We ran DFT (PBE) on a (100) slab of Co2NiSi6 in I4/mmm (film 3.8 angstroms in thickness) and found that its electronic DOS in a window of about ±0.2 eV centered on the Fermi energy is 0.485 states/eV per atom.
When a (010) slab of ZrSiC2 in Pmc21 (film 18.7 angstroms in thickness) is calculated with DFT (PBEsol) (remark: doubtful: the average over energy may be far from the value at the Fermi level itself, and can even change the other way), the electronic DOS in a window of about ±0.2 eV centered on the Fermi energy is 0.047 states/eV per atom.
We ran DFT-LDA on a (0001) slab of C40 TaSi2 (film 13.2 angstroms in thickness) and found that its electronic DOS in a window of about ±0.2 eV centered on the Fermi energy is 0.654 states/eV per atom.
When a (001) slab of Zr2TiC3 in Immm (film 9.7 angstroms in thickness) is calculated with DFT (PBEsol), the electronic DOS in a window of about ±0.2 eV centered on the Fermi energy is 0.247 states/eV per atom.
When a (001) slab of MoAlB MAB phase (film 7.7 angstroms in thickness) is calculated with DFT (PBE), the electronic DOS in a window of about ±0.2 eV centered on the Fermi energy is 0.501 states/eV per atom.
We ran DFT (PBE) on a (110) slab of B2 NiAl in Pm-3m (film 10.0 angstroms in thickness) (remark: doubtful: the k-mesh, or the interpolation on it, may be too coarse) and found that its electronic DOS in a window of about ±0.2 eV centered on the Fermi energy is 0.488 states/eV per atom.
When a (100) slab of FeB-type HfSi (film 3.4 angstroms in thickness) is calculated with DFT (PBEsol), the electronic DOS in a window of about ±0.2 eV centered on the Fermi energy is 0.930 states/eV per atom.
When the (001) surface of NiIrGe in P4/nmm (18.3 Å film) is calculated with DFT (PBE), the electronic DOS in a window of about ±0.2 eV centered on the Fermi energy is 0.850 states/eV per atom.
We ran DFT (PBEsol) on TiVO4 in I-4m2 and found that its electronic DOS in a window of about ±0.2 eV centered on the Fermi energy is 0.537 states/eV per atom, its spin polarisation near the Fermi level is 95.05 % and its largest local spin magnetic moment μ_spin is 0.939 μ_B.
We ran r2SCAN meta-GGA on α-NaHg and found that its electronic DOS in a window of about ±0.2 eV centered on the Fermi energy is 0.378 states/eV per atom.
We ran DFT (PBE) on a (110) slab of NbC in F-43m (film 5.1 angstroms in thickness) and found that its electronic DOS in a window of about ±0.2 eV centered on the Fermi energy is 0.577 states/eV per atom.
When a (11-20) slab of VTaC2 in R-3m (film 6.2 angstroms in thickness) is calculated with DFT (PBE), the electronic DOS in a window of about ±0.2 eV centered on the Fermi energy is 0.586 states/eV per atom.
When GeSiCSn in P3m1 is calculated with PBE+D3(BJ), the electronic DOS in a window of about ±0.2 eV centered on the Fermi energy is 0.053 states/eV per atom.
We ran DFT (PBEsol) on HfZrN2 in P-6m2 and found that its electronic DOS in a window of about ±0.2 eV centered on the Fermi energy is 0.281 states/eV per atom.
We ran DFT (PBEsol) on a (100) slab of SnSb in Pmna (film 6.0 angstroms in thickness) (remark: doubtful) and found that its electronic DOS in a window of about ±0.2 eV centered on the Fermi energy is 0.299 states/eV per atom.
When a (110) slab of Al2Cu in Immm (film 9.0 angstroms in thickness) is calculated with DFT-LDA, the electronic DOS in a window of about ±0.2 eV centered on the Fermi energy is 0.322 states/eV per atom.
When Ga3PAsSb in P3m1 is calculated with vdW-DF-cx, the electronic DOS in a window of about ±0.2 eV centered on the Fermi energy is 0.025 states/eV per atom.
When a (100) slab of HfTi5N6 in C2/m (film 13.5 angstroms in thickness) is calculated with r2SCAN meta-GGA, the electronic DOS in a window of about ±0.2 eV centered on the Fermi energy is 0.379 states/eV per atom.
When a freestanding sheet of Hf3TaSSe7 in Cm (1L) is calculated with PBE+D3(BJ), the electronic DOS in a window of about ±0.2 eV centered on the Fermi energy is 0.327 states/eV per atom.
We ran DFT-LDA on the (110) surface of HfW in Pm-3m (14.0 Å film) and found that its electronic DOS in a window of about ±0.2 eV centered on the Fermi energy is 1.413 states/eV per atom.
When a freestanding sheet of HfTe2 in P-3m1 (3-layer slab) is calculated with DFT-LDA, the electronic DOS in a window of about ±0.2 eV centered on the Fermi energy is 0.287 states/eV per atom.
We ran DFT (PBE) on a (100)-cut slab of TaMoGe2Si2 (around 8 Å in thickness, indices relative to the ordered structure's axes) and found that its electronic DOS in a window of about ±0.2 eV centered on the Fermi energy is 0.592 states/eV per atom.
We ran r2SCAN meta-GGA on a (11-20) slab of NiFe in P-6m2 (film 4.9 angstroms in thickness) and found that its electronic DOS in a window of about ±0.2 eV centered on the Fermi energy is 0.639 states/eV per atom and its largest local spin magnetic moment μ_spin is 3.143 μ_B.
When the (100) surface of IrPdSi2 in Pmn21 (8.7 Å film) is calculated with r2SCAN+rVV10, the electronic DOS in a window of about ±0.2 eV centered on the Fermi energy is 0.387 states/eV per atom.